DFT results

PET-OMat-S (machine-learned potential) predicts that Sn2SSe [Pmc21] (remark: doubtful: it includes the strain energy of another functional's geometry) has an energy relative to the Pmn21 ordering of -0.057 meV atom⁻¹.
HSE03 gives Ge2SSe [Cc] (remark: doubtful: it includes the strain energy of another functional's geometry) an energy relative to the Pmn21 ordering of -0.422 meV atom⁻¹.
GFN1-xTB (tight binding) gives S1 Se3 W2 [P3m1] an energy relative to the Pmn21 ordering of 7.825 meV atom⁻¹.
rev-vdW-DF2 gives Ge1 S2 Sn1 [Pmc21] an energy relative to the Pmn21 ordering of -3.268 meV atom⁻¹.
revPBE gives LiGaS2 (lithium gallium disulfide) [Cm] (remark: doubtful: it includes the strain energy of another functional's geometry) an energy relative to the Pmn21 ordering of 30.24 meV atom⁻¹.
PET-OMAD-S (machine-learned potential) gives YTaO4 (yttrium orthotantalate) [Imm2] an energy relative to the Pmn21 ordering of -0.919 meV atom⁻¹.
PBE gives HfTiO4 (hafnium titanate) [Pmma] (ordered, space group Pmma, 100% unlike pairs) (remark: doubtful: it includes the strain energy of another functional's geometry) an energy relative to the Pmn21 ordering of 9.368 meV atom⁻¹.
rigid-ion Morse (force field) gives Ge1 O4 Si1 [C2/m] an energy relative to the Pmn21 ordering of 1.524 meV atom⁻¹.